Simulation summary

According to r2SCAN+rVV10, a single Zn adatom on monolayer WSe2 has an adatom–Se bond length (shortest) at the lowest-barrier diffusion transition state of 3.44 angstrom, a perpendicular height at the transition state for the most favourable hop, referenced to the clean surface's highest atom of 3.00 angstrom, a Bader charge at the transition state of the lowest-barrier hop of 0.04 e and an adatom spin moment magnitude (Hirshfeld) at the lowest-barrier hopping saddle point of 0.00 μ_B.